Calculated properties

Ca2SeTe (R-3m) | DFT-PBEsol | computed band gap: 1.35 eV
Cd3HgSe4 (P-43m, no. 215) | B3LYP | computed band gap: 1.27 eV
In2Ga2S3Se (Cm) | optB88-vdW | computed band gap: 0.93 eV
Ni2AuSn2 (P3m1), at 3 GPa | r2SCAN+SOC | computed band gap: 0.00 eV
BaSbBi (Cmmm, no. 65), at 4.5 GPa | DFT-r2SCAN | computed band gap: 0.00 eV
CdZn3S2Se2 (Amm2) | OFR2 | computed band gap: 1.32 eV
Cd3Cu2ZnO6 (C2, no. 5) | PBEsol+SOC | computed band gap: 0.00 eV
Mg2Cd4S3Se3 (P3m1, no. 156) | DFT (LDA) (remark: doubtful: the cell may not be fully relaxed) | computed band gap: 0.92 eV
Cu5Ge (R32, no. 155), +2.4% biaxial strain in the (0001) plane | DFT-HSE06 | computed band gap: 0.00 eV
LaYO4 (P1, no. 1) | DFT-HSE06 | computed band gap: 4.35 eV
Cs2NaInBr5Cl (I4mm, no. 107) | DFT-HSE06 | computed band gap: 3.23 eV
LaInCN2O2 (P3m1, no. 156), on the lattice of LaYCN2O2 | DFT-r2SCAN | computed band gap: 2.35 eV
Cd2AsP3 (C2, no. 5) | TASK | computed band gap: 1.25 eV
LiLu2TaO6 (P21/c), on the lattice of LiLa2TaO6 | DFT-HSE06 | computed band gap: 5.53 eV
MgAs2O6 (P-31m) | r2SCAN+D4 | computed band gap: 4.02 eV
Al6As5Sb (P-4m2, no. 115), at 3 GPa | r2SCANh | computed band gap: 1.80 eV